DFT results

crystal & space group & method & net magnetization [μ_B/atom] \\
\hline
TaRh$_{2}$ & Pnma & DFT-PBE & 0.00 \\
CsK(OH)$_{2}$·6H$_{2}$O & Amm2 & r²SCAN+rVV10 & 0.00 \\
monoclinic AlNbO$_{4}$ & - & r²SCAN+rVV10 & 0.00 \\
NiPd2F9 & P321 & r²SCAN+U & 0.08 \\
NaMnF3 & Pnma & DFT-HSE06 & 0.00 \\
K$_{3}$BeH$_{5}$ & P6$_{3}$mc & r²SCAN+rVV10 & 0.00 \\
Na$_{3}$Fe$_{2}$O$_{4}$ & C2/c & DFT-r2SCAN & 0.00 \\
KPdCrF$_{6}$ & R$\bar{3}$m & r²SCAN+U & 0.00 \\
MoFeO4 & F-43m, #216 & DFT-PBE & 0.67 \\
Cu$_{3}$VO$_{4}$ & I$\bar{4}$2m & DFT-r2SCAN & 0.00 \\
PdTcF$_{6}$ & P4$_{2}$nm & DFT-HSE06 & 0.12 \\
SrAuAl$_{2}$Ge & I4mm & DFT-r2SCAN & 0.00 \\